DFT results

Formula & Space group & Theory & Remark & Result \\
\hline
orthorhombic ZnRhSm & Pnma & r2SCAN & metallic, and in good metals electrons carry most of the heat & electronic thermal conductivity κe at 300 K estimated using the Wiedemann-Franz law 24 W m-1 K-1; Pugh's ratio B/G 3.38; vl 3.99 km s⁻¹; shear sound velocity 1.84 km s⁻¹; mean sound speed 2.07 km s⁻¹; Debye temperature TD 230 K; κL,min 0.59 W m-1 K-1 \\
monoclinic CoZnF₅ & C2/c & HSE06 & - & theoretical minimum direct band gap 3.91 eV \\
hexagonal Ga₂FeZr₃Hf₃ & P6̄2m & r2SCAN & - & size of the Ga NMR quadrupolar coupling CQ 38.2 MHz; highest NQR transition frequency for Ga 19.1 MHz \\
orthorhombic GaCr₅ & Cmmm & r2SCAN & - & E_f 0.0 eV per atom \\
trigonal TaTi₂Sr₃O₉ & P3̄m1 & r2SCAN+U & - & E_f -3.4 eV per atom \\
monoclinic Pd₈SbTe₂ & C2/m & r2SCAN & - & width of the photon-energy range with hyperbolic dispersion 0.00 eV; average interband contribution to Im(ε) in the 800–2500 nm range 46 \\
monoclinic Zn₄AgIr & C2/m & r2SCAN & - & shear elastic modulus 36.9 GPa; E 101 GPa; Poisson's coefficient ν 0.37; calculated density 10.8 g/cm3; inverse volume compressibility 125 GPa; elastic anisotropy index Aᵁ 4.4 \\
NaCuHfSe3 & Pnma & r2SCAN & - & me* 0.76 m₀ \\
monoclinic C₂₈H₂₀CoN₈O₁₂ & C2 & r2SCAN+rVV10 & - & mean atoms-in-molecules (AIM) basin volume for Co 9.8 Å3; mean atoms-in-molecules (AIM) basin volume for C 9.9 Å3; mean atoms-in-molecules (AIM) basin volume for O 16.7 Å3; mean atoms-in-molecules (AIM) basin volume for N 9.6 Å3; mean atoms-in-molecules (AIM) basin volume for H 6.0 Å3 \\
BaCa2Pt7B2 & R-3m & r2SCAN & - & Ba-5d N(EF) per eV per Ba atom 0.17; Ca-3d N(EF) per eV per Ca atom 0.18; Pt-5d N(EF) per eV per Pt atom 0.14; B-2p N(EF) per eV per B atom 0.25 \\
CoIr2 & Immm & r2SCAN & - & density of states at the Fermi level 1.11 per eV per atom \\
orthorhombic Ga₂Ir₃Mn & Cmmm & r2SCAN & - & principal EFG component Vzz at the Mn site 1.12 ×10²¹ V/m²; ηQ(Mn) 0.09; size of the Mn NMR quadrupolar coupling CQ 8.93 MHz; highest NQR transition frequency for Mn 2.67 MHz \\
inverse perovskite SnCa₃O & - & r2SCAN & - & Sn 5s orbital occupancy per atom 1.7; centroid of the occupied Sn 5s PDOS (E_VBM = 0) -7.19 eV; Sn 5p orbital occupancy per atom 4.5; centroid of the occupied Sn 5p PDOS (E_VBM = 0) -1.69 eV; O 2p orbital occupancy per atom 5.4; centroid of the occupied O 2p PDOS (E_VBM = 0) -4.95 eV \\
LaPt2Au3 & Imm2 & r2SCAN & - & R(450 nm) 56 %; R(550 nm) 53 %; R(633 nm) 55 %; R(650 nm) 56 % \\
tetragonal Ga₃AgSr & I4mm & r2SCAN & - & E_f -0.4 eV per atom \\
orthorhombic Mg₃Sr₂Ba₃ & Immm & r2SCAN & - & K0 15 GPa \\